Calculated properties

reaction HI* → H* + I* on Ru(0001) precovered with 1.9 (MeCp) per nm², 1.59 nm² cell
functional: harmonic transition-state theory on r2SCAN+rVV10//rev-vdW-DF2
remark: the same calculation in rev-vdW-DF2 missed its lab check on clean surfaces' barriers; any barrier to entering the layer is left out
common logarithm of the reaction probability per surface collision from the gas phase at 300 °C, layer blocking not included: 0.0

the reaction HCOOH* → CHOH* + O* on Mo(110) precovered with 2.3 acac per nm², 1.75 nm² cell, acac: acetylacetonate
functional: harmonic transition-state theory on RPBE//rev-vdW-DF2
remark: the layer has a lower arrangement that the search missed; any barrier to entering the layer is left out
common logarithm of the reaction probability per surface collision from the gas phase at 300 °C, layer blocking not included: -6.3

reaction Ir(MeCp)(chd)* → Ir(cyclo[C(CH2)CHCHCHCH])(chd)* + H* on Ir(211) precovered with 7.7 NH per nm², 1.82 nm² cell, chd: 1,3-cyclohexadiene
functional: harmonic transition-state theory on RPBE//rev-vdW-DF2
remark: may be too fast, as any rise to the separated fragments isn't counted
common logarithm of the reaction probability per surface collision from the gas phase at 300 °C, layer blocking not included: -27.8

the reaction Rh(EtCp)(chd)* → Rh(cyclo[CH2CHCHCHCHCH])(EtCp)* + H* on Rh(211) precovered with 7.3 CO per nm², 1.78 nm² cell, chd: 1,3-cyclohexadiene
functional: harmonic transition-state theory on RPBE//rev-vdW-DF2
remark: the barrier may be far too high, as the path may not begin at the reactant's lowest pose; the barrier may be too low, as DFT didn't follow the whole path; may be too fast, as any rise to the separated fragments isn't counted
common logarithm of the reaction probability per surface collision from the gas phase at 300 °C, layer blocking not included: -32.3